DFT results

compound; space group; method; remark; magnetization M [μB per atom]
WPdBa2O6; Fm-3m; r2SCAN+U; -; 0.0
Fe3S2Br5; Imm2; r2SCAN+U+rVV10; -; 0.0
Cr5Ba6Ge5O24; I4_1/a; r2SCAN+U; the magnetic order is undecided; 0.2
Co2CuCsO6; P-1; DFT (r2SCAN); -; 0.0
potassium tetrahydrogallate; I4_1/amd; hybrid DFT (HSE06); -; 0.0
Ir3Si; I4/mcm; DFT (r2SCAN); -; 0.0
CaIrSiO5; C2/c; DFT (r2SCAN); -; 0.0
RhPS; Pca2_1; r2SCAN+rVV10; -; 0.0